* a single In adatom on Mo(211): r2SCAN+rVV10 (remark: the slab's magnetism may be an artefact) distance to the closest Mo atom at the energetically most favorable site 2.83 Å, adatom z coordinate at its ground-state site, with the clean surface's topmost atom at z = 0 1.53 Å, Bader charge in the most favourable adsorption site -0.11 e, abs(μ_spin) on the adatom (Hirshfeld, lowest site) 0.01 μ_B